Mo1 Si4 V1 (space group #65) was studied in r²SCAN, where its formation energy per atom equals -0.42 eV atom⁻¹. Au4 Cl3 N3 (space group #5) was studied in PBE+D4, where its cell volume per atom equals 18.4 Å^3/atom. Bi1 Fe2 In1 O6 (space group #146) was studied in GGA-PBE, where its largest atomic spin magnetic moment equals 3.575 μB. Ge2 O6 Ti1 Zr1 (space group #160) was studied in GGA-PBE (remark: doubtful: it includes the strain energy of another functional's geometry), where its formation energy per atom equals -2.30 eV atom⁻¹. LiRhAl2 (space group Fm-3m) (+1% biaxial strain in the (001) plane) was studied in GGA-PBEsol, where its lowest Γ-point phonon frequency excluding acoustic modes (imaginary reported as negative) equals 209.6 cm⁻¹. C1 Co2 Ta2 Ti2 (space group #119) was studied in GGA-PBE, where its formation energy per atom equals -0.46 eV atom⁻¹. Within GGA-PBE, B2 MgSc (+0.8% axial strain in the [110] direction) is found to have a D(E) averaged from about 0.2 eV below to about 0.2 eV above EF of 1.242 states/eV per atom, an average band velocity magnitude at EF of 3.169 10⁵ m/s, a strain energy of 0.281 meV per atom and a uniaxial stress (tension positive) of 0.564 GPa. Within GGA-PBEsol, Mg3ZnSe4 (space group R-3m) (at 6 GPa) is found to have a hole effective mass mh* harmonically averaged over directions of 0.563 m_e. Within GGA-PBE, ScNbO4 (space group P-4m2) (remark: doubtful) is found to have an electron effective mass of 0.64 m_e. Within GGA-PBE, Al4 N3 P1 (space group #6) is found to have a bulk modulus of 147 GPa. C1 In2 O1 (space group #160) was studied in SevenNet-l3i5 (machine-learned potential), where its cell volume per atom equals 17.0 Å^3/atom. Ga1 O3 Y1 (space group #167) was studied in GGA-PBE (remark: without LO-TO splitting), where its highest optical phonon frequency at Γ equals 669 cm⁻¹. Within HSE06@PBE, Ca1 Hf2 O6 Sr1 (space group #123) is found to have a calculated direct band gap of 5.916 eV. Co3 Ni1 Zr2 (space group #166) was studied in MACE-MPA-0 (machine-learned potential), where its second-order elastic constant C44 equals 52.35 GPa, its νH equals 0.351, its polycrystalline longitudinal sound velocity equals 5.478 km/s, its polycrystalline transverse sound velocity equals 2.626 km/s and its θD from the mean sound velocity equals 366.0 K. MoPt2-type VPt2 was studied in r²SCAN, where its lowest Γ-point phonon frequency excluding acoustic modes (imaginary reported as negative) equals 107.5 cm⁻¹. bismuth vanadate (space group #65) was studied in r²SCAN (remark: doubtful: it includes the strain energy of another functional's geometry), where its formation energy per atom equals -1.79 eV atom⁻¹. Ag5Pd3 (space group I4/mmm) was studied in EAM (force field), where its cell volume per atom equals 16.0 Å^3/atom. Within DFT-LDA, Au3 Cu1 Sn4 (space group #10) (-1% axial strain in the [001] direction) is found to have a D(E) averaged from about 0.2 eV below to about 0.2 eV above EF of 0.320 states/eV per atom, a strain energy of 0.366 meV per atom and a uniaxial stress (tension positive) of -0.691 GPa. O6 Si2 Sn1 (space group #5) was studied in GGA-PBE, where its cell volume per atom equals 14.9 Å^3/atom. Cs1 F6 K1 Si1 (space group #216) (+0.75% axial strain in the [110] direction) was studied in GGA-PBEsol, where its strain energy equals -0.030 meV per atom and its uniaxial stress (tension positive) equals 0.122 GPa. Within PBE+D3(BJ), Mg2AsI (space group R3m) is found to have a Voigt–Reuss–Hill shear modulus of 9.91 GPa, a VRH-averaged elastic modulus E of 26.44 GPa, a second-order elastic constant C11 of 59.47 GPa, a second-order elastic constant C12 of 33.47 GPa and a second-order elastic constant C13 of 10.22 GPa. Within GGA-PBE, Al1 Ga1 N3 Y1 (space group #8) (+0.75% axial strain in the [001] direction) is found to have a unit cell dimension a of 5.847 Å, a b-axis lattice constant of 10.24 Å, a c-axis lattice parameter of 5.269 Å, a volumetric mass density of 4.793 g/cc, an average nearest-neighbor distance ⟨dNN⟩ of 1.983 Å and a shortest bond length from N to its first coordination sphere of 1.901 Å. Within GGA-PBE, Na7LiB4O10 (space group P1) is found to have a calculated bandgap of 3.67 eV. Mo1 S2 Te2 V1 (space group #187) was studied in r2SCAN+rVV10, where its magnetization M equals 0.20 Bohr magnetons per atom. Within PET-MAD-S 1.6 (machine-learned potential), cuprite cuprous oxide (+1.6% (110) biaxial strain) is found to have a strain energy of 0.966 meV per atom and a mean in-plane stress σ∥ (positive = tensile) of 0.792 GPa. Within DFT-LDA, ZrMoTe4 (space group P-6m2) (+1.5% biaxial strain in the (0001) plane) is found to have a cell volume per atom of 27.2 Å^3/atom. Within LAK, LaLu2AlO6 (space group P3m1) (remark: doubtful) is found to have a hole effective mass mh* harmonically averaged over directions of 5.804 m_e. Within SevenNet-l3i5+D3(BJ) (machine-learned potential), Cd1 Hg2 O6 Zn3 (space group #8) (remark: without LO-TO splitting) is found to have a highest optical phonon frequency at Γ of 531 cm⁻¹. Within GGA-PBE, SnSi3 (space group P-4m2) (+1.5% biaxial strain in the (001) plane) is found to have a unit cell dimension a of 4.121 Å, a c-axis lattice parameter of 5.721 Å, a volumetric mass density of 3.468 g/cc, an average nearest-neighbor distance ⟨dNN⟩ of 2.470 Å, a shortest bond length from Sn to its first coordination sphere of 2.594 Å and a longest Sn–X distance (X = first-shell neighbor) of 2.594 Å. Within r²SCAN, Na1 Pb3 (space group #221) is found to have a D(E) averaged from about 0.2 eV below to about 0.2 eV above EF of 0.483 states/eV per atom. Within GGA-PBEsol, zinc telluride (+1% (001) biaxial strain) is found to have a strain energy of 0.718 meV per atom. Hf1 Si6 Ti5 (space group #47) was studied in rSCAN, where its D(E) averaged from about 0.4 eV below to about 0.4 eV above EF equals 0.542 states/eV per atom.